First-principles data

Crystal  Case  Method  Remark  ΔE_B(In 3d) with respect to the pristine-film In average [eV]
a-InGaZnO4 cooled at a rate of 3 × 10¹² K/s  In atom (neighbours O at 2.04, 2.16, 2.19, 2.23, 2.24 and 2.63 Å; nearest metal In at 3.22 Å; 2.28 Å from the defect) at interstitial H (charge +1; as a hydroxyl; nearest metals In at 2.3 Å, Zn at 2.4 Å, Zn at 2.4 Å, Ga at 2.7 Å and In at 2.8 Å)  r2SCAN ΔSCF  not checked against measurements; a learned potential made the glass; includes a lasting rearrangement of the glass; without the cell's charged background, about 0.2 eV higher per unit of positive charge  -0.03